DFT results

Task: estimate the BEEF-vdW result for the (010) surface of La2PtSn2 (C2/m) (7.0 Å film).
Answer: E_vac − E_F 3.68 eV

Q: What does mBEEF give for the (11-20) surface of NiCuAl3 (R3m) (4.2 Å film)?
A: The E_vac − E_F is 4.58 eV.